Simulation summary

hydroxylated wurtzite ZnO(0001), with 5.6 bridging OH per nm², surface Zn atom (bonded to 4 O, and to O of the adsorbate; 1.1 Å below the adsorbate-free surface's top heavy atom) beside adsorbed atomic O, coverage 0.92 per nm²
functional: r²SCAN ΔSCF on r²SCAN+rVV10 geometries
remark: the slab has an unscreened polarization field; the slab's own field lowers the top's lines by roughly 0.2 eV against the substrate's; a bond of the surface opens
core-level Zn 2p3/2 binding-energy shift (relative to the substrate's own line): 0.27 eV
initial-state part of the Zn 2p3/2 shift (relative to the substrate's own line): -0.10 eV